DFT results

polar orthorhombic (Pca21) Hf0.25Zr0.75O2 with Ca on 6.25% of the cation sites and compensating vacancies on 3.12% of the O sites (stress-free, one quasi-random Zr23Hf7Ca2O62 cell) was studied in HSE (remark: not checked against measurements), where its orientationally averaged ε∞ equals 4.49.
Ba-W co-doped m-Hf0.5Zr0.5O2 (P21/c), 6.25 cat% Ba and 6.25 cat% W (zero external stress, random alloy modelled by one Hf14Zr14Ba2W2O64 SQS) was studied in r2SCAN+rVV10 (remark: not checked against measurements), where its orientationally averaged ε∞ equals 4.75.